{"compound": "(1 0 0)-oriented TiPd3 surface", "space_group": "I4/mmm, tetragonal", "system": "thickness t = 7.7 Å", "method": "HSEsol", "remark": "doubtful: it includes the strain energy of another functional's geometry", "surface energy [J/m²]": 2.1}
{"compound": "AlPtNi12Cu2", "space_group": "I4/mmm, tetragonal", "method": "r2SCAN meta-GGA", "volume [Å³ per atom]": 11}
{"compound": "(1 1 0)-oriented MgTi4Rh5 surface", "space_group": "P4/mmm, tetragonal", "system": "thickness t = 4.4 Å", "method": "HSE06 hybrid DFT", "calculated band gap [eV]": 0.0}
{"compound": "GaAl4N5", "space_group": "I-4", "system": "(100) surface, 13.9 Å film", "method": "rSCAN", "electron affinity [eV]": 4.8}
{"compound": "HgAsP", "space_group": "P3m1", "system": "(11-20) surface, 5.2 Å film", "method": "DFT (PBEsol)", "mean distance to the nearest neighbour [Å]": 2.558, "distance between the film's outermost nuclei [Å]": 3.659, "shortest distance between two atoms [Å]": 2.217}
{"compound": "(0 1 0)-oriented MnFe7 surface", "space_group": "Cmmm, orthorhombic", "system": "thickness t = 7.9 Å", "method": "DFT (PBEsol)", "net moment [μB per atom]": 2.1}
{"compound": "La2Pt2SbP", "space_group": "P3m1", "system": "neutral Sb vacancy, 24-atom cell", "method": "r2SCAN meta-GGA", "mean outward shift of the defect site's first shell of neighbours [Å]": -0.967, "largest shift of a host atom [Å]": 0.968}
{"compound": "(10-10)-oriented TiPd2In surface", "space_group": "P6_3/mmc, hexagonal", "system": "thickness t = 11.4 Å", "method": "BEEF-vdW", "density of states within about 0.2 eV of the Fermi level [states/eV per atom]": 0.782}